tetragonal Sn4AgRh3Sr2 in P-4m2
functional: r2SCAN meta-GGA
mean Bader basin volume V_Bader of Sr: 19.3 Å^3
mean Bader basin volume V_Bader of Rh: 24.7 Å^3
mean Bader basin volume V_Bader of Ag: 22.2 Å^3
mean Bader basin volume V_Bader of Sn: 23.7 Å^3

Y2Ni3AgSi4 in P-4m2
functional: r2SCAN meta-GGA
Y 4d electron count per atom (filled states): 2.3
mean energy of the filled yttrium 4d states measured from the Fermi level: -2.84 eV
Ni 3d electron count per atom (filled states): 8.9
mean energy of the filled nickel 3d states measured from the Fermi level: -2.39 eV
Ag 4d electron count per atom (filled states): 9.7
mean energy of the filled silver 4d states measured from the Fermi level: -6.03 eV

SrMn6O12 in C2/m
functional: r2SCAN+U
VB1–VB2 splitting in the spin channel of the VBM: 0.18 eV

cubic MnPbF6 in Fm-3m
functional: r2SCAN+U
formation energy from the elements: -2.6 eV atom⁻¹

orthorhombic GaMn2YC in Cmcm
functional: r2SCAN meta-GGA
electric field gradient Vzz at Y: -2.12 ×10²¹ V/m²
Y-site field-gradient asymmetry parameter: 0.19
electric field gradient Vzz at Mn: 4.04 ×10²¹ V/m²
Mn-site field-gradient asymmetry parameter: 0.95
magnitude of CQ(Mn): 32.2 MHz
highest-frequency Mn NQR line: 8.59 MHz

tetragonal Zn5LaCa4 in P4/mmm
functional: r2SCAN meta-GGA
lightness (L*): 80
CIELAB a* (+ red, − green): -1
b* (CIELAB color): -1
chroma C*: 2

tetragonal CrNb2 in I4/mmm
functional: r2SCAN meta-GGA
ε′(633 nm): -0.34
imaginary part of the dielectric constant at a wavelength of 633 nm: 32

rhombohedral BiSn2Ag in R-3m
functional: r2SCAN+rVV10
magnitude of CQ(Bi): 170 MHz
highest-frequency Bi NQR line: 28.3 MHz

trigonal Cd2KCsSb2 in P-3m1
functional: r2SCAN+rVV10 shifted to the HSE06 gap
RI (long-wavelength limit): 3.22
electronic dielectric constant: 10.4
index of refraction at 589 nm: 3.51
birefringence in the long-wavelength limit: 1.218
double refraction for 589 nm light: 0.954
energy at which direct absorption first reaches 1 per micrometre: 0.81 eV

tetragonal Cu3Hf2 in I4/mmm
functional: r2SCAN meta-GGA
volume: 16 Å³ per atom

cubic Rh4Co3CaO12 in Im-3
functional: r2SCAN+U
logarithmic derivative of the magnetic moment with respect to volume: 0.83
bulk modulus of elasticity: 233 GPa

rhombohedral Cr3Mn2LiO8 in R3m
functional: r2SCAN+U shifted to the HSE06 gap
calculated absorption threshold measured from the band-gap energy: 0.33 eV
energy at which direct absorption first reaches 10 per micrometre: 3.33 eV
coefficient of direct absorption for 589 nm light: 0.00 per μm
ideal PCE at 0.5 μm absorber thickness (direct transitions only): 9.5 %

orthorhombic AgY2RbS4 in Cmcm
functional: r2SCAN+rVV10
volume: 24 Å³ per atom

P4O6Se in P21/c
functional: r2SCAN+rVV10
Bader partial charge averaged over P sites: 2.42 e
Bader partial charge averaged over O sites: -1.57 e
Bader partial charge averaged over Se sites: -0.27 e

rhombohedral Cu3BiSe3 in R-3
functional: r2SCAN meta-GGA
E above hull: 67 meV per atom
cohesive energy: 3.27 eV atom⁻¹
crystal density: 7.18 g/cm^3
spin-orbit-corrected formation energy per atom: -0.160 eV atom⁻¹
measured: Cu3BiSe3 (phase not stated): formation enthalpy = -155.9 kJ/mol (298 K, EMF)

CaBiO3 in R3
functional: r2SCAN meta-GGA
valence-band separation Ev1 − Ev2: 1.15 eV